DFT results

According to DFT-PBEsol, rhombohedral CsF6I (R-3m, #166) has a volume of 20.2 Å³/atom.

At the BEEF-vdW level, orthorhombic Cd5S4Se2Zn (Pmm2, #25) shows a mean electron effective mass of 0.10 m_e.

According to OFR2, orthorhombic Ba5SSe4 (Immm, #71) has a volume of 34.5 Å³/atom.

According to DFT (r2SCAN), monoclinic Mg2S2Se3Zn3 (Cm, #8) has a mean electronic relative permittivity of 5.142 and a long-wavelength refractive index (mean over directions) of 2.268.